First-principles data

Formula & Symmetry & Case & Theory & Remark & Result \\
\hline
amorphous InGaZnO4 & - & O atom (bonded to 4 Zn; 3.21 Å from the defect) at an O vacancy (charge 0; the missing O was bonded to 1 In, 1 Ga and 1 Zn; nearest metals Ga at 1.7 Å, Zn at 1.8 Å, In at 2.4 Å, Zn at 3.2 Å and In at 3.4 Å) & r2SCAN & such values missed their lab check; a learned potential made the glass & ¹⁷O C_Q 1.65 MHz; electric field gradient asymmetry parameter 0.61 \\
amorphous SiO2 with a methylated surface, used as a model of SiOCH, having 2.8 Si-CH3 and 1.4 OH per square nanometer & - & reaction O-H* + Ir(acac)3 → O-Ir(acac)2* + Hacac (Ir(acac)3 = tris(acetylacetonato)iridium) at a full inhibitor layer of (dimethylamino)trimethylsilane (bound by SiMe3(NMe2) + H* → SiC3H9* + C2H7N; 0.7 per nm²), 1.45 nm² cell, gas at 10 Pa & transition-state theory on r2SCAN+rVV10 & not checked against measurements; crowded by its periodic images; one patch of a glass that a learned potential made; the slab may have a lower form; with estimated vibrations & Arrhenius E_a of the reaction from the adsorbed state at 250 °C 2.49 eV; log10 of the frequency factor for reaction of the adsorbed molecule in s⁻¹ at 250 °C 10.5; lg(k/s⁻¹) for the reaction starting from the adsorbed state, 250 °C -13.4; log10 of the site-normalised forward rate (s⁻¹) at 250 °C, reverse step neglected -19.9 \\
lone platinum adatom on monolayer MoS2 & - & - & rev-vdW-DF2 & the same calculation in r2SCAN+rVV10 missed its lab check on barriers & lowest-barrier direction's hop activation energy 0.589 eV \\
aqueous [WO(C3H4O3)(OH)2(H2O)] & - & octahedral, singlet, ligand bound by 1 alcohol O and 1 carboxyl O; ligand, in any protonation state: L-lactate & ωB97M-V/SMD//B3LYP-D4 with 12 explicit outer waters & - & net IAO charge on the outer-sphere waters 0.09 e \\
gaseous AlH2(iPr) & - & name: dihydrido(isopropyl)aluminium & PBE0-D3(BJ)//ωB97X-D3(BJ) & not checked against measurements & AEA 0.41 eV; anion vertical electron detachment energy (VEDE) 1.03 eV \\
HZO & #4 & C atom occupying a Zr lattice site (C_Zr), an ordered alloy & r2SCAN & - & minimum C–O interatomic distance in charge state 0 1.27 angstrom; displacement of C from the lattice site in charge state 0 1.27 angstrom; minimum C–O interatomic distance in charge state -2 1.29 angstrom; displacement of C from the lattice site in charge state -2 1.64 angstrom; minimum C–O interatomic distance in charge state -3 1.36 angstrom; displacement of C from the lattice site in charge state -3 1.58 angstrom \\
reaction C2H2* → 2 CH* on Si-terminated tetragonal MoSi2(112) precovered with 7.3 Si per nm² & - & 1.24 nm² cell & r2SCAN+rVV10//rev-vdW-DF2 & the same calculation in rev-vdW-DF2 missed its lab check on clean surfaces' barriers; the surface itself rearranges; the layer rearranges into a lower form than its reference; the barrier may be too high, as the path starts above the reactants' lowest state; counts from the reactant's rearranged layer; the top may be too high, as its layer is in a higher form than the reactant's; the search may have missed a lower arrangement of the layer & E_a from the adsorbed reactant 2.02 eV \\
3C-silicon carbide & #216 & W atom occupying a C lattice site (W_C), charge +2, W relaxed off the site, no free-carrier scattering, 1e20 defects/cm³ & PBEsol (partly with r2SCAN force constants) + T-matrix and Boltzmann transport & the same calculation in r2SCAN missed its lab check on dopants that give free carriers; the defect's scattering is probably a little low; may not be converged in the phonon mesh; from a small supercell, whose images affect the defect strongly & κ_lat at room temperature with the defect modeled as a pure force-constant perturbation 216 W/mK \\
gas-phase dissociation ZnCl(OMe)⁻ → ZnCl + OCH3⁻ & - & - & ωB97M-V//ωB97X-D3(BJ) & not checked against measurements & E_diss at 0 K 2.74 eV \\
RuO4 on Si(100)(2×1) with a single OH and a single H on each dimer, the OH groups aligned on one side of the row & - & coverage 0.85 per nm², intact & r2SCAN+rVV10 & the gap nearly closes, so it's sensitive to the cell and method; at best metastable, as a reacted form is lower in r2SCAN+rVV10; a bond of the surface opens & total Bader charge summed over the adsorbate atoms, net of nuclear charge -1.72 e; vacuum-level change caused by the adsorbate 0.55 eV \\
(110)-oriented TiO2/ZrO2 superlattice in the rutile structure & - & 3 and 1 cation planes in turn, stress-free, space group Pm, the ideal rutile cell's axes a ≤ b & r2SCAN+rVV10 & not checked against measurements; the rutile cell can't hold a distortion that may lower it; functionals give different space groups; the cell is polar, so this may be a frozen ferroelectric's response; undoped rutile TiO2 comes out much too soft & ionic polarisation (point-charge model, formal valences) 7.7 μC cm⁻² \\
aluminum arsenide & #216 & intrinsic SF on (111), under 2% compressive biaxial strain in the plane & r2SCAN & - & normal displacement across the fault (positive for expansion) 0.016 angstrom; −eΔφ across the fault, going toward the cation face (φ = electrostatic potential) 0.034 eV \\
formation of the FeBr⁺/Br⁻ ion pair in electron collisions with free FeBr2 molecules & - & - & r2SCAN-D4//ωB97X-D3(BJ) & not checked against measurements & reaction threshold energy from thermochemistry at 0 K 8.65 eV \\
clean Ru(0001) & - & surface Ru atom (bonded to 9 Ru, and to C of the adsorbate; 0.1 Å above the adsorbate-free surface's top heavy atom) beside intact adsorbed CO2, coverage 0.99 per nm² & r2SCAN on r2SCAN+rVV10 geometries & - & Bader atomic charge q(Ru) in the electronic ground state 0.08 e; final-state Bader charge of Ru, including the core-hole charge -0.23 e \\
isolated neutral B–B atom pair & - & lowest electronic state found, relative to the separate atoms & scalar-relativistic r2SCAN & not checked against measurements & interaction energy at a separation of 0.6 Å 52.09 eV; interaction energy at a separation of 0.7 Å 34.16 eV; interaction energy at a separation of 0.8 Å 22.10 eV; interaction energy at a separation of 0.9 Å 13.57 eV; interaction energy at a separation of 1 Å 7.279 eV; interaction energy at a separation of 1.1 Å 2.256 eV \\
gas-phase reaction TaO(NMe2)3 → TaO(NMe2)2 + NMe2 & - & - & a collision-limit estimate on ωB97M(2)//PBE0-D3(BJ) & not checked against measurements & upper limit of log10 k∞ (k∞ in s⁻¹) at 200 °C -22.7; upper limit of log10 k∞ (k∞ in s⁻¹) at 300 °C -15.2; upper limit of log10 k∞ (k∞ in s⁻¹) at 400 °C -10.0 \\
isolated neutral Rh–Pd atom pair & - & lowest electronic state found, relative to the separate atoms & scalar-relativistic LDA & not checked against measurements & interaction energy at a separation of 0.35 Å 8216.9 eV; interaction energy at a separation of 0.4 Å 5623.7 eV; interaction energy at a separation of 0.45 Å 4005.4 eV; interaction energy at a separation of 0.5 Å 2950.9 eV; interaction energy at a separation of 0.6 Å 1680.8 eV; interaction energy at a separation of 0.7 Å 967.8 eV \\
Sn-alloyed anatase TiO2 with 1 Sn on the Ti sublattice per 8 formula units & - & (101) film at -2% biaxial strain, space group Cm, the ideal anatase cell's axes & PBEsol on r2SCAN+rVV10 geometries & not checked against measurements & avg. Ti Born effective charge (BEC, aa component) 6.13 e; bb component of the Born effective charge tensor averaged over Ti sites 6.53 e; mean cc component of the Born effective charge tensor of Ti 5.45 e; avg. Sn Born effective charge (BEC, aa component) 4.72 e; bb component of the Born effective charge tensor averaged over Sn sites 4.72 e; mean cc component of the Born effective charge tensor of Sn 4.80 e \\
clean C54-TiSi2(001) slab & - & Cl atom (bonded to Si; Cl-Si 2.05 Å; one of 2 alike) of intact adsorbed Si2Cl6, coverage 0.64 per nm² & PBEsol ΔSCF on r2SCAN+rVV10 geometries & its lab check passed, but had no case like this; the thin slab distorts; the surface is metastable, as it has a lower form; partly dissociated, with a bond stretched by over 18%; at best metastable, as a reacted form is lower; a bond of the surface opens; a charge-transfer final state, so the main line may lie higher & Cl 2p3/2 core-electron binding energy (CEBE) from E_F on a scale anchored to one measured line 199.81 eV \\
cubic SrTiO3 & Pm-3m & Sb on Ti's site & r2SCAN with HSE06 band edges & this method missed its lab check & q_max (stable charge states) 1 e; lowest stable charge state q 0.00 e \\
Ir & Fm-3m & free-standing 1.09 nm thick (110) film, 8 atomic layers, with 9.5 F atoms/nm² adsorbed in an ordered layer on the top face, 300 K, current along [001] & PBEsol on rescaled r2SCAN geometries & not checked against measurements; functionals differ widely on its moments & ballistic conductance per unit width at E − E_F = -0.2 eV 11.7 G₀/nm; ballistic conductance per unit width at E − E_F = -0.1 eV 11.0 G₀/nm; ballistic conductance per unit width at E − E_F = +0.1 eV 11.8 G₀/nm; ballistic conductance per unit width at E − E_F = +0.2 eV 11.1 G₀/nm \\
amorphous oxide of In and Zn in the atomic ratio 1:5 & - & Zn atom (bonded to 5 O; 3.96 Å from the defect) at interstitial H (charge -1; as H on metal; nearest metals Zn at 1.7 Å, Zn at 1.7 Å, In at 2.7 Å, In at 3.0 Å and Zn at 3.0 Å) & r2SCAN & such values missed their lab check; a learned potential made the glass; usually not the lowest form at this charge; the sign means little, as η is near 1 & ⁶⁷Zn quadrupolar coupling constant C_Q 20.1 MHz; electric field gradient asymmetry parameter 0.92 \\
clean W(110) & - & surface W atom (bonded to H and 10 W, and to C of the adsorbate; level with the adsorbate-free surface's top heavy atom) beside the adsorbed product of the step AlMe3 → AlMe2* + Me*, coverage 0.88 per nm² & RPBE ΔSCF on r2SCAN+rVV10 geometries & its lab check passed, but had no case like this; the product may have lower forms & W 4f7/2 core-electron binding energy (CEBE) from E_F on a scale anchored to one measured line 31.22 eV; ΔBE(W 4f7/2) vs. the substrate peak -0.17 eV \\
the gas-phase reaction SbMe2(SiH3) → SbMe2 + SiH3 & - & - & a collision-limit estimate on CCSD(T)//PBE0-D3(BJ) & not checked against measurements & upper limit of log10 k∞ (k∞ in s⁻¹) at 200 °C -8.6; upper limit of log10 k∞ (k∞ in s⁻¹) at 300 °C -4.0; upper limit of log10 k∞ (k∞ in s⁻¹) at 400 °C -0.8 \\